Mo2PtNiSi4 in Pm was studied in revPBE (remark: doubtful: it includes the strain energy of another functional's geometry), where its ΔEf equals -0.35 eV/atom.

ordered Ta0.5Nb0.5Ru in P4/mmm was studied in DFT (PBEsol), where its ΔEf equals -0.25 eV/atom.

Within DFT (r2SCAN), PtZnGa2 in P-3m1 is found to have a ΔEf of -0.37 eV/atom.

ordered KTa0.5Nb0.5S3 in Fm-3m was studied in DFT (PBE), where its ΔEf equals -0.97 eV/atom.

TiTaRe2 in Pmmm was studied in DFT (PBE), where its ΔEf equals -0.26 eV/atom.

TiTaRu2 in P4/mmm was studied in DFT (PBEsol), where its ΔEf equals -0.53 eV/atom.

Within PBE+U, K2MnC2O6 in Fdd2 is found to have a ΔEf of -2.09 eV/atom.

Within PW91, Sr2Pd5Cd5 in P-6m2 is found to have a ΔEf of -0.50 eV/atom.